DFT results

DFT-HSE06 run on hexagonal La₂O₃, Zr-for-La substitution paired with a N-for-O substitution (Zr_La–N_O), charge +1, spin 1/2, on the O site with 6 La at a mean 2.73 Å, about C1 symmetry, nucleus: O with 4 La at 2.36 to 2.50 Å, 4.87 Å from the atom with the most spin (remark: this charge is never the stable one) finished: integrated p spin density inside the atomic PAW sphere = 0.010 electrons
ωB97M-V/SMD//B3LYP-D4 run on oxidation of the Si–C bond in low-k OSG (modeled as a Si(OH)₂F-CH₃ cluster) by H₂O₂ in water, 3 further explicit waters, etchant at 1 mol/L, multistep oxidation (remark: this method missed its lab check; probably too high, as this functional overestimates saddles with a long O-O bond) finished: gas-phase electronic contribution to the activation free energy at 25 °C = 66.6 kJ mol⁻¹, solvation contribution to the Gibbs free energy of activation (implicit solvent, 25 °C) = 35.2 kJ mol⁻¹, zero-point energy contribution to the Gibbs free energy of activation at 25 °C = 4.9 kJ mol⁻¹, thermal correction to ΔH‡ at 25 °C (ZPE not included) = -2.2 kJ mol⁻¹, entropy correction (-TΔS) to the Gibbs activation energy at 25 °C = 54.3 kJ mol⁻¹
DFT-r2SCAN run on Si-substituted BP (F-43m, P-site dopant fraction 6.25%, dopant concentration 2.7×10²¹ cm⁻³), periodic array of neutral dopants, at the undoped r2SCAN lattice, site symmetry -43m (remark: not checked against measurements) finished: interatomic distance from Si averaged over its first nearest neighbors (1NN) = 2.015 Å, displacement Δr of Si relative to the host lattice site = 0.00 Å, average nearest-neighbor distance of the replaced atom in the undoped crystal = 1.964 Å
LAK on r2SCAN geometries run on amorphous oxide with a metal composition of In:Ga:Zn = 4:1:1, In atom (bonded to 6 O; 3.63 Å from the defect) at an O vacancy holding two H (charge 0; as two H on metals; the missing O was bonded to 4 In; nearest metals In at 2.1 Å, In at 2.2 Å, In at 2.3 Å, In at 2.4 Å and Ga at 3.2 Å) (remark: such values missed their lab check, which had only other elements; a learned potential made the glass; the sign means little, as η is near 1) finished: ¹¹⁵In quadrupolar coupling constant C_Q = 148 MHz
optB86b-vdW on r2SCAN geometries run on TaB2 (P6/mmm), Fe on Ta's site (remark: not checked against measurements) finished: dissolution energy of Fe with elemental bulk Fe and Ta as reference states = 1.06 eV
r2SCAN+rVV10 run on Si(111)(2×2) + 11.7 I/nm², adsorbed on the bare adatom–rest-atom surface, 1.53 nm² cell (remark: a rebuilt layer, which a real surface needn't reach) finished: ⟨q_Bader⟩ before modification, lifted surface Si bonded to 4 added I = 0.13 e, mean Bader charge after the modification, lifted surface Si bonded to 4 I of the added atoms = 1.25 e
LDA on r2SCAN+rVV10 geometries run on unsupported (101) thin film of I41/amd anatase TiO₂ with a thickness of 6 metal-atom layers, 2×1 cell, bare, doped with 1 Zr for Ti per 39 Å² cell, dopants in the outermost cation layer (remark: not checked against measurements) finished: solution energy (taking up monoclinic ZrO2 and giving off rutile TiO2) = 0.451 eV per Zr, E_vac offset change vs. undoped film (dopant-side face − far face) = 0.14 eV
HSE06 on r2SCAN geometries run on amorphous oxide with a metal composition of In:Ga:Zn = 1:4:1, O atom (bonded to 1 In, 1 Ga and 1 Zn; 3.48 Å from the defect) at an O vacancy (charge 0; the missing O was bonded to 1 In, 1 Ga and 1 Zn; nearest metals In at 2.3 Å, Zn at 2.3 Å, Ga at 2.6 Å, Ga at 2.6 Å and Zn at 3.2 Å) (remark: such values missed their lab check; a learned potential made the glass; it may ionize in a larger cell; includes a lasting rearrangement of the glass) finished: oxygen-17 quadrupolar coupling C_Q = 4.47 MHz
ωB97M-V/SMD//B3LYP-D4 run on the fourth transition state in the aqueous cleavage of the Si-O bond of Si(OH)2F-OSi(OH)3 (a cluster model of SiO2) by water, 4 further explicit waters, in pure water, associative path; at this point: Si-O breaks finished: WBI of the Si–O bond to the leaving group = 0.21, IAO-derived charge of the silicon center = 1.96 e, IAO charge on the leaving O = -0.87 e
DD-PBE0 on HSE06 geometries run on sinoite (Si₂N₂O), Sc-for-Si substitution (Sc_Si), charge 0, spin 1/2, about C1 symmetry, nucleus: O with 2 Si at 1.62 to 1.64 Å, 2.7 Å from the atom with the most spin finished: a_iso(¹⁷O) = -5.72 MHz, ¹⁷O anisotropic HFCC A_aniso (A∥ = A_iso + 2A_aniso) = -5.01 MHz, oxygen-17 quadrupole coupling constant (QCC) = -5.53 MHz, integrated spin magnetization in the atom's Voronoi volume = 0.026 electrons
RPBE ΔSCF on r2SCAN+rVV10 geometries run on adsorbate-free Pt (111) facet, Cl atom (in Cl4W; bonded to W; one of 3 alike) of the adsorbed product of the step WCl5 → WCl4* + Cl*, coverage 0.94 per nm² (remark: its lab check passed, but had no case like this; the program warned about the relaxation's electronic state; the product may have lower forms) finished: BE(Cl 2p3/2) relative to the Fermi edge with single-line experimental calibration = 198.10 eV
r2SCAN ΔSCF on r2SCAN+rVV10 geometries run on β-Si₃N₄ (0001) facet functionalized with NH₂ at 6.0/nm² and NH at 6.0/nm², C atom (in a molecule with no bond to the surface; bonded to 2 H, N and C; one of 8 alike) of intact adsorbed Hf(NEt2)4, coverage 0.67 per nm² (remark: not checked against measurements) finished: core-level C 1s binding-energy shift (relative to C bonded to 2 H, N and C in gaseous Hf(NEt2)4, a mean over 8 such atoms) = -0.97 eV, initial-state part of the C 1s shift (relative to C bonded to 2 H, N and C in gaseous Hf(NEt2)4, a mean over 8 such atoms) = -0.16 eV, final-state (screening) part of the C 1s shift (relative to C bonded to 2 H, N and C in gaseous Hf(NEt2)4, a mean over 8 such atoms) = -0.81 eV
r2SCAN+rVV10 run on (0001)-oriented 4H-SiC in which every outermost silicon atom carries one hydrogen atom, etch step (*C)3Si• + FNO(g) → (*C)3SiF + NO(g) (the dangling bond taking F from FNO), 0.98 nm² cell (remark: on the hexagonally stacked one of this polytype's two terraces) finished: equilibrium length of the product's new Si-F bond = 1.61 Å
PBEsol on HSE06 geometries run on ferroelectric orthorhombic HfO₂, Zr-for-Hf substitution paired with an Y-for-Hf substitution (Zr_Hf–Y_Hf), charge 0, spin 1/2, about C1 symmetry, nucleus: O with 2 Hf at 2.02 to 2.13 Å and 1 Y at 2.43 Å, 2.35 Å from the atom with the most spin (remark: the electron may be partly the host's own) finished: a_iso(¹⁷O) = -23.5 MHz, ¹⁷O anisotropic HFCC A_aniso (A∥ = A_iso + 2A_aniso) = -49.3 MHz, oxygen-17 quadrupole coupling constant (QCC) = -4.83 MHz, integrated spin magnetization in the atom's Voronoi volume = 0.323 electrons
DFT-r2SCAN run on arsenic on the gallium site near the Al₂O₃/In₀.₅Ga₀.₅As(110) interface, 5.0 Å into the In0.5Ga0.5As from interface 2, the lower (110) face of In0.5Ga0.5As against Al2O3, at a site bonded to 4 As (remark: one site in one model; shallow levels aren't counted) finished: q(E_F = E_VBM), In₀.₅Ga₀.₅As = 1 e, lowest-energy charge state with the Fermi level at the In₀.₅Ga₀.₅As CBM = 0.00 e
HISS run on H interstitial near the o-HfO₂(100)/a-SiO₂ interface, 4.0 Å into the orthorhombic HfO2 from interface 2, bonded to 1 O at charge +1, bonded to 3 Hf at charge -2 (remark: one site in one model; shallow levels aren't counted) finished: stable charge state (E_F at VBM of orthorhombic HfO₂) = 1 e, stable charge q for E_F at the CBM of orthorhombic HfO₂ = -1 e
DD-PBE0 on r2SCAN geometries run on extra La atom in densified amorphous SiO₂, charge +2, Fermi level at mid-gap, mean over cells' lowest sites (remark: not checked against measurements; the glass is a bond-switching model) finished: solution energy relative to an isolated La atom = -5.51 eV
r2SCAN with half a core hole run on amorphous oxide with a metal composition of In:Ga:Zn = 5:1:3, O atom (neighbours Ga at 1.81 Å (which has 4 O), In at 2.10 Å (6 O), In at 2.27 Å (5 O); 3.37 Å from the defect) at an O vacancy (charge 0; the missing O was bonded to 4 In; nearest metals In at 1.8 Å, In at 1.9 Å, In at 1.9 Å, In at 3.6 Å and In at 3.7 Å), 1 eV broadening, energy scale calibrated to ZnO's measured peak (remark: such values missed their lab check; a learned potential made the glass) finished: E_onset (O K-edge, σ = 0.25 Mb) = 531.56 eV, O K-edge XAS intensity-weighted average energy (IWAE, 528–548 eV) = 538.69 eV, energy position of peak 1 of 3 in the O K-edge X-ray absorption near-edge structure = 533.9 eV, position of the 2nd of 3 oxygen K-edge absorption peaks = 537.8 eV, oxygen K-edge NEXAFS peak position (3rd peak out of 3) = 547.1 eV
DFT-r2SCAN run on m-ZrO₂, Sr-for-Zr substitution paired with a Ge-for-Zr substitution (Sr_Zr–Ge_Zr), charge -2 (remark: such values missed their lab check, which had only other elements) finished: defect-induced change in the 3d binding energy of one zirconium atom 2.9 Å from the center of the defect (initial-state model, relative to the perfect crystal) = -0.61 eV, defect-induced change in the 3d binding energy of one zirconium atom 3.0 Å from the center of the defect (initial-state model, relative to the perfect crystal) = -0.36 eV
r2SCAN with HSE06 band edges run on LiNbO3-type LiTaO₃, Gd-for-Ta substitution (Gd_Ta) finished: zero-phonon energy for electron capture at a centre of charge +2 = 3.94 eV, lattice reorganization energy λ (e⁻ capture, initial q = +2) = 3.34 eV, average phonon energy for electron capture in charge state +2 = 46 meV, lower-bound Huang-Rhys factor for capture of an electron by the defect with charge +2 = 73.0, configuration-coordinate crossing-point barrier for electron capture by the +2 charge state = 0.03 eV
ωB97M(2) with measured sublimation enthalpies and rev-vdW-DF2's formation energy of the solid run on reaction 5 Ti(C6H6)2(g) + 3/2 Si3H8(g) → Ti5Si3(s) + 10 C6H6(g) + 3 H2(g) + 3/2 SiH4(g) (remark: the same calculation in ωB97M-V missed its lab check) finished: ΔH_298K for the reaction = -7.38 eV
LAK on r2SCAN geometries run on amorphous In-Ga oxide (In:Ga = 2:1), O atom (bonded to 4 In; 2.91 Å from the defect) at an O vacancy holding one H (charge -1; as H on metal; the missing O was bonded to 4 In; nearest metals In at 2.1 Å, In at 2.2 Å, In at 2.3 Å, In at 2.4 Å and Ga at 2.7 Å) (remark: such values missed their lab check; a learned potential made the glass; it may ionize in a larger cell; metals trap two of the electrons, and in HSE06 such forms are almost never as stable as charge +1) finished: oxygen-17 quadrupolar coupling C_Q = 3.34 MHz
DD-RSH-CAM run on MgZn₇Se₈ (#216), Fe at an interstitial site (Feᵢ), an ordered alloy (remark: a lower state may be missing; less sure for a partly filled d or f shell; this method missed its lab check) finished: charge-state transition level (+1/+2) referenced to the VBM = 2.41 eV, charge-state transition level (+1/+2) under the CBM = 0.79 eV
DD-PBE0 on HSE06 geometries run on wurtzite AlN (#186), Ti-for-Al substitution paired with a Mg-for-Al substitution (Ti_Al–Mg_Al), charge +1, spin 1/2, about Cs symmetry, nucleus: Al with 4 N at 1.89 Å, 2.87 Å from the atom with the most spin (remark: rough, as it's sensitive to the k-mesh; the isotropic part lacks core polarization) finished: ²⁷Al Fermi contact coupling A_iso = 8.69 MHz, axial part b of the aluminum-27 hyperfine interaction (A∥ = A_iso + 2b) = 0.45 MHz
DFT-r2SCAN run on amorphous Ga-Zn mixed oxide with a molar Ga-to-Zn ratio of 2:1, O atom (bonded to 3 Ga; 2.91 Å from the defect) at an O vacancy (charge +2; the missing O was bonded to 2 Ga and 1 Zn; nearest metals Zn at 1.7 Å, Ga at 2.2 Å, Ga at 2.6 Å, Ga at 3.1 Å and Zn at 3.1 Å) (remark: not checked against measurements; a learned potential made the glass; includes a lasting rearrangement of the glass; without the cell's charged background, about 0.2 eV higher per unit of positive charge; with the core hole its sign may differ) finished: O 1s binding energy shift in the initial-state approximation, relative to the O mean in the pristine film = -0.40 eV, O 1s BE shift (initial state only, same atom, defective minus pristine) = -0.03 eV
r2SCAN+rVV10 run on α-cristobalite SiO₂(101) surface with 4.9 single silanol groups per nm², surface O atom (bonded to Si, and to Si of the adsorbate; 0.3 Å below the adsorbate-free surface's top heavy atom) beside the adsorbed product of the step O-SiH2Me* + O3 → O-SiHMe(OOOH)* (earlier: SiH3Me binds at O-H and loses H as H2), coverage 0.61 per nm² (remark: the product may have lower forms) finished: O-Si bond distance = 1.61 Å, O–Si bond length to the adsorbate = 1.64 Å
DFT-r2SCAN run on amorphous In-Ga-Zn oxide (In:Ga:Zn = 3:2:1), O atom (bonded to 3 In and 1 Ga; 2.91 Å from the defect) at an O vacancy (charge 0; the missing O was bonded to 3 In and 1 Ga; nearest metals Ga at 1.6 Å, In at 2.0 Å, In at 2.6 Å, In at 2.6 Å and In at 3.6 Å) (remark: not checked against measurements; a learned potential made the glass; with the core hole its sign may differ) finished: O 1s binding energy shift in the initial-state approximation, relative to the O mean in the pristine film = 0.56 eV, O 1s BE shift (initial state only, same atom, defective minus pristine) = 0.03 eV
rev-vdW-DF2 run on dissociation of adsorbed CH₃N(CH₃)CH₂CH₂NCH₃ into CH₃N(CH₃)CH₂CH₂NCH₂* and H* on Al-terminated NiAl(100) (remark: not checked against measurements) finished: reaction energy relative to isolated adsorbed species, without coadsorbate interactions = -0.43 eV
DD-PBE0 on HSE06 geometries run on β-Ga2O3 (C2/m), Be on Ga's site next to Si on Ga's site, charge +1, spin 1/2, on the Ga site with 4 O at a mean 1.84 Å and the Ga site with 4 O at a mean 1.84 Å, about Cs symmetry, nucleus: Ga with 6 O at 1.92 to 2.08 Å, 4.2 Å from the atom with the most spin, mean of 2 alike finished: e²qQ/h for ⁶⁹Ga = 21.4 MHz, integrated spin magnetization in the atom's Voronoi volume = 0.000 electrons
r2SCAN on HSE06 geometries run on HfZrO₄ (#7), Pt-for-Hf substitution (Pt_Hf), polar orthorhombic phase, Hf and Zr in alternate (001) planes, charge -1, spin 1/2, about C1 symmetry, nucleus: Pt with 5 O at 2.02 to 2.20 Å, part of the defect and with the most spin (remark: transition-metal guests' couplings missed their lab check; the orbital term is left out, and may be large; in a test radical the isotropic part was over 25% off the all-electron value) finished: ¹⁹⁵Pt dipolar hyperfine constant A_dip (A_∥ = A_iso + 2A_dip) = 202 MHz
RPBE on r2SCAN geometries run on Pd₂Si (#189), Ni-for-Si substitution (Ni_Si), the lowest of the inequivalent sites (remark: not checked against measurements) finished: dissolution energy of Ni with elemental bulk Ni and Si as reference states = 1.88 eV
ωB97X-D3(BJ) run on post-reaction complex of the ligand exchange WO₂Cl₂ + AlH(CH₃)₂ → WH(O)₂Cl + Al(CH₃)₂Cl in the gas phase, singlet finished: aluminum–chlorine distance for the bond that the reaction forms = 2.31 Å, Mayer bond order for the aluminum–chlorine bond established in the course of the reaction = 0.60